{"formula": "amorphous SiO2 with 4.1 OH per nm²", "case": "reaction O-H* + HfCpCl3 → O-Hf(C5H5)Cl2* + HCl (HfCpCl3 = trichloro(cyclopentadienyl)hafnium) at a full inhibitor layer of (dimethylamino)trimethylsilane (bound by SiMe3(NMe2) + H* → SiC3H9* + C2H7N; 2.8 per nm²), less one molecule per cell,, 1.45 nm² cell", "xc": "rev-vdW-DF2//r2SCAN+rVV10", "remark": "not checked against measurements; one patch of a glass that a learned potential made; the slab has a lower form", "energy of the transition state with respect to the separated reactants [eV]": 0.13, "activation energy from the adsorbed state [eV]": 0.81, "change in transition-state energy on inhibition, inhibited minus uninhibited, most favourable site on each surface [eV]": 0.45, "ΔE_rxn (separated reactants → adsorbed products) [eV]": -0.08, "energy of the separated products relative to the separated reactants [eV]": 0.13}